First-principles data

## C2H8N5O3P (space group P21/c)
DFT-HSE06 results
theoretical band gap: 5.42 eV

## Mn3Si3O10 (space group C2/c)
r2SCAN+U results
theoretical band gap: 1.73 eV

## K2In3GaBr6 (space group C2/m)
r2SCAN+rVV10 results
theoretical band gap: 2.18 eV

## PbTe2 (space group Pnnm)
DFT-HSE06 results
theoretical band gap: 0.64 eV

## Ag3Au6In (space group P21/m)
DFT-HSE06 results
theoretical band gap: 0.00 eV

## K2CrCO7P (space group P21/m)
DFT-HSE06 results
theoretical band gap: 4.73 eV

## MgCN2 (space group P63/mmc)
GW (G0W0 from r2SCAN) results
theoretical band gap: 6.63 eV

## Ag2HfP2O8 (space group P-3)
DFT-r2SCAN results
theoretical band gap: 3.39 eV

## CaZn2O10P2 (space group Pbcn)
DFT-HSE06 results
theoretical band gap: 3.43 eV

## Cs3Ac3PuS8 (space group R-3m)
DFT-HSE06 results
theoretical band gap: 2.00 eV

## KNaB2H8 (space group R-3m)
DFT-r2SCAN results
theoretical band gap: 6.84 eV

## Mg2Cu3SbO6 (space group R-3c)
DFT-HSE06 results
theoretical band gap: 2.50 eV

## Tl2Cu2USe4 (space group C2/m)
r2SCAN+rVV10 results
theoretical band gap: 0.31 eV

## SnMnF6 (space group P312)
DFT-HSE06 results
theoretical band gap: 4.21 eV

## KSeCN (space group P21/c)
DFT-HSE06 results
theoretical band gap: 4.95 eV

## TcCuI6 (space group C2/m)
DFT-HSE06 results
theoretical band gap: 0.16 eV

## KNaFeO3 (space group C2/c)
DFT-HSE06 results
theoretical band gap: 2.43 eV

## ordered Hf0.5Ti0.5O2 (space group Cmmm)
DFT-HSE06 results
theoretical band gap: 3.74 eV
experiment: Hf0.5Ti0.5O2 (orthorhombic, Pbcn): optical gap 3.42 eV (nanostructure, nanocrystalline sputtered film, allowed indirect transition, optical transmission)

## Pt9Sc2Y (space group P4/mmm)
DFT-r2SCAN results
theoretical band gap: 0.00 eV

## Ag2AlTe3 (space group Cc)
DFT-HSE06 results
theoretical band gap: 0.00 eV

## C24H32N8O6S2 (space group P-1)
DFT-HSE06 results
theoretical band gap: 4.42 eV

## Ni(C2H8N2)(C2O4) (space group C2/m)
DFT-HSE06 results
theoretical band gap: 3.80 eV

## AgTl2NaI4 (space group P2/m)
DFT-HSE06 results
theoretical band gap: 2.80 eV

## IrCa2BaO5 (space group Immm)
DFT-r2SCAN results
theoretical band gap: 0.00 eV

## Ni2IrTe6 (space group P-31m)
r2SCAN+rVV10 results
theoretical band gap: 0.00 eV

## VMgKCl6 (space group C2/c)
DFT-HSE06 results
theoretical band gap: 3.00 eV

## Rh5HfY4 (space group P4/mmm)
DFT-r2SCAN results
theoretical band gap: 0.00 eV

## AlNiCo3Ge3 (space group R3)
DFT-HSE06 results
theoretical band gap: 0.00 eV

## ordered Ba0.3Sr0.6Ca0.1 (space group P21/m)
DFT-r2SCAN results
theoretical band gap: 0.00 eV

## InCa3As2N (space group Immm)
DFT-r2SCAN results
theoretical band gap: 0.00 eV

## Ta2Eu2O7Cl2 (space group C2/m)
DFT-HSE06 results
theoretical band gap: 2.77 eV

## Sn2Ti3Mn3O16 (space group Cm)
r2SCAN+U results
theoretical band gap: 2.15 eV